Computed values

DFT (r2SCAN) run on Zr-Co-Cu compound ZrCoCu4 [#216], neutral vacancy on the Co sublattice, 24-atom cell (remark: doubtful) finished: total magnetic moment per cell = 3.397 Bohr magnetons
DFT (LDA) run on Rb2NaAsF6 [#225], Cd-on-Na substitution, 1 in 4 (remark: doubtful) finished: total magnetic moment per cell = 0.402 Bohr magnetons, largest single-site spin moment (m_max) = 0.139 Bohr magnetons
DFT-PBEsol run on MgCdZnSe3 [Cm], Cu substituting for Zn, 1 in 6 (remark: doubtful: the moment doesn't fit the electron count, so bands are partly filled on this k-mesh) finished: total magnetic moment per cell = 0.834 Bohr magnetons, largest single-site spin moment (m_max) = 0.252 Bohr magnetons
DFT-PBEsol run on Hf-Zr-Ni-Bi compound HfZr2Ni4Bi4 [#42], neutral vacancy on the Bi sublattice (8-fold site), 33-atom cell (remark: doubtful: the moment doesn't fit the electron count, so bands are partly filled on this k-mesh) finished: total magnetic moment per cell = 0.557 Bohr magnetons, largest single-site spin moment (m_max) = 0.056 Bohr magnetons
DFT-PBEsol run on barium lanthanum ruthenium oxide (Ba2LaRuO6) [#2], neutral Ba self-interstitial, 30-atom cell (remark: not the ground state) finished: total magnetic moment per cell = 7 Bohr magnetons, largest single-site spin moment (m_max) = 1.365 Bohr magnetons
SCAN0 run on La3SeO3 [R-3], neutral La interstitial, 28-atom cell (remark: doubtful) finished: total magnetic moment per cell = 0.500 Bohr magnetons, largest single-site spin moment (m_max) = 0.216 Bohr magnetons
DFT (r2SCAN) run on thortveitite-type In2Ge2O7 [C2/m], Li substituting for Ge, 1 in 6 finished: total magnetic moment per cell = 3 Bohr magnetons, largest single-site spin moment (m_max) = 0.840 Bohr magnetons
r²SCAN+D4 run on CaSeO3 [P21/c], Sb substituting for Se, 1 in 8 finished: total magnetic moment per cell = 1 Bohr magnetons, largest single-site spin moment (m_max) = 0.167 Bohr magnetons
DFT-PBEsol run on sodium lithium tungsten oxide (Na3LiWO5) [#2], neutral W on the Na site (site 2 of 3), 40-atom cell finished: total magnetic moment per cell = 0.999 Bohr magnetons
r²SCAN+rVV10 run on Y2CN2O2 [#194], Al-on-C substitution, 1 in 6 finished: total magnetic moment per cell = 0.955 Bohr magnetons, largest single-site spin moment (m_max) = 0.148 Bohr magnetons
DFT (r2SCAN) run on lithium mercury aluminum selenide (LiHg2AlSe4) [#82], Ag-on-Hg substitution (site 1 of 2), 1 in 10 finished: total magnetic moment per cell = 0.992 Bohr magnetons, largest single-site spin moment (m_max) = 0.126 Bohr magnetons
WC run on baddeleyite titanium dioxide, W-on-Ti substitution, 1 in 8 finished: total magnetic moment per cell = 1.905 Bohr magnetons, largest single-site spin moment (m_max) = 0.605 Bohr magnetons